Computed values

According to hybrid DFT (HSE06), lithium incorporated on the zinc sublattice complexed with tungsten incorporated on the indium sublattice (Li(Zn)–W(In)) in IGZO (#10) (Ga and Zn ordered in rows, charge 0, spin 1, on the In site with 6 O at a mean 2.19 Å, about C1 symmetry, nucleus: Zn with 4 O at 1.96 to 2.03 Å, 3.55 Å from the atom with the most spin) (remark: sensitive to the k-mesh; the isotropic part lacks core polarization) has an isotropic hyperfine coupling constant of ⁶⁷Zn of 3.08 MHz and a ⁶⁷Zn dipolar hyperfine coupling T (A∥ = a_iso + 2T) of 0.18 MHz.
At the hybrid DFT (HSE06) level, Zn on Si's site next to interstitial Ni in diamond cubic Si (Fd-3m) (charge 0, spin 1, about C3v symmetry, nucleus: Zn with 4 Si at 2.26 to 2.52 Å and 1 Ni at 2.30 Å, part of the defect, 2.3 Å from the atom with the most spin) (remark: the ground state is unsure; the isotropic part lacks core polarization) shows an isotropic hyperfine coupling constant of ⁶⁷Zn of -4.41 MHz and a ⁶⁷Zn dipolar hyperfine coupling T (A∥ = a_iso + 2T) of -3.43 MHz.
At the DD-PBE0 on HSE06 geometries level, sulfur incorporated on the oxygen sublattice complexed with zinc incorporated on the gallium sublattice (S(O)–Zn(Ga)) in β-gallium(III) oxide (#12) (charge 0, spin 1/2, on the Ga site with 4 O at a mean 1.84 Å and the O site with 3 Ga at a mean 1.91 Å, about Cs symmetry, nucleus: Zn with 3 O at 1.87 to 1.89 Å and 1 S at 2.31 Å, part of the defect, 2.31 Å from the atom with the most spin) (remark: this charge is never the stable one; the isotropic part lacks core polarization) shows an isotropic hyperfine coupling constant of ⁶⁷Zn of -16.0 MHz and a ⁶⁷Zn dipolar hyperfine coupling T (A∥ = a_iso + 2T) of 2.84 MHz.
At the hybrid DFT (HSE06) level, silver incorporated on the zinc sublattice complexed with tin incorporated on the zinc sublattice (Ag(Zn)–Sn(Zn)) in zinc(II) oxide (charge +2, spin 1/2, about C1 symmetry, nucleus: Zn with 4 O at 1.96 to 1.98 Å, 3.47 Å from the atom with the most spin) (remark: the isotropic part lacks core polarization) shows an isotropic hyperfine coupling constant of ⁶⁷Zn of -5.86 MHz and a ⁶⁷Zn dipolar hyperfine coupling T (A∥ = a_iso + 2T) of -0.85 MHz.
At the PBEsol on HSE06 geometries level, gallium incorporated on the aluminum sublattice complexed with zinc incorporated on the aluminum sublattice (Ga(Al)–Zn(Al)) in sapphire (aluminum oxide) (charge +1, spin 1, about C1 symmetry, nucleus: Zn with 6 O at 1.92 to 2.23 Å, part of the defect, 2.23 Å from the atom with the most spin) (remark: HSE06, which gave the structure, may spread the hole too far; the isotropic part lacks core polarization) shows an isotropic hyperfine coupling constant of ⁶⁷Zn of -25.6 MHz and a ⁶⁷Zn dipolar hyperfine coupling T (A∥ = a_iso + 2T) of -2.97 MHz.
At the r²SCAN on HSE06 geometries level, Cd on Ga's site next to Zn on Ga's site in wurtzite GaN (P63mc) (charge 0, spin 1, about C1 symmetry, nucleus: Zn with 4 N at 2.00 to 2.02 Å, part of the defect, 2.02 Å from the atom with the most spin) (remark: the isotropic part lacks core polarization) shows an isotropic hyperfine coupling constant of ⁶⁷Zn of -18.4 MHz and a ⁶⁷Zn dipolar hyperfine coupling T (A∥ = a_iso + 2T) of -2.56 MHz.
According to PBEsol on HSE06 geometries, zinc incorporated on the zirconium sublattice (Zn(Zr)) in m-zirconium dioxide (charge -1, spin 1/2, about C1 symmetry, nucleus: Zn with 3 O at 2.00 to 2.05 Å, part of the defect, 2.6 Å from the atom with the most spin) (remark: this charge is never the stable one; the isotropic part lacks core polarization) has an isotropic hyperfine coupling constant of ⁶⁷Zn of -8.61 MHz and a ⁶⁷Zn dipolar hyperfine coupling T (A∥ = a_iso + 2T) of 1.37 MHz.